## KTi₄Se₈ (space group R3̄m)
r2SCAN+rVV10 results
enthalpy of formation: -1.4 eV/atom

## BeSnAsP (space group Cc)
r2SCAN+rVV10 results
enthalpy of formation: -0.3 eV/atom

## Ca₂YAu₃ (space group Cmcm)
r2SCAN+rVV10 results
enthalpy of formation: -0.8 eV/atom

## TaO(AsO4) (space group Pnma)
DFT-HSE06 results
enthalpy of formation: -2.1 eV/atom

## Zr₂GeN (space group P6₃/mmc)
DFT-r2SCAN results
enthalpy of formation: -1.3 eV/atom

## Ti5Nb5Ge6 (space group Amm2)
DFT-r2SCAN results
enthalpy of formation: -0.6 eV/atom

## La₃CuGeSe₇ (space group P6₃)
r2SCAN+rVV10 results
enthalpy of formation: -1.6 eV/atom

## LiTi₃N₄ (space group Cmmm)
DFT-r2SCAN results
enthalpy of formation: -1.7 eV/atom

## LaPt2Ge2 (space group P21/c)
DFT-r2SCAN results
enthalpy of formation: -1.0 eV/atom

## V₄BeC₂ (space group Cmcm)
DFT-r2SCAN results
enthalpy of formation: -0.5 eV/atom

## Y₂ReAl₃ (space group R3̄m)
DFT-r2SCAN results
enthalpy of formation: -0.5 eV/atom

## In₂SnSe₄ (space group Cccm)
rev-vdW-DF2 results
enthalpy of formation: -0.5 eV/atom

## Ag₂Au₈In (space group C2/m)
DFT-r2SCAN results
enthalpy of formation: -0.1 eV/atom

## RhSi (space group Pnma)
DFT-r2SCAN results
enthalpy of formation: -0.8 eV/atom
experimental value: RhSi (P213): formation enthalpy -122.17 kJ/mol, or -0.63312 eV/atom

## pyrochlore Cd₂Ru₂O₇
DFT-r2SCAN results
enthalpy of formation: -1.2 eV/atom

## Ca₃InSbO₇ (space group I4mm)
DFT-HSE06 results
enthalpy of formation: -2.2 eV/atom